Within DFT-PBEsol, the (110) face of MoMnIrSi (No. 216) (6.3 Å slab) (remark: doubtful) is found to have an E_vac − EF of 4.67 eV. Within MS-B86bl, MoFe2Pt3 (P4/mmm) (remark: doubtful: it includes the strain energy of another functional's geometry) is found to have a ΔEf of -0.34 eV per atom.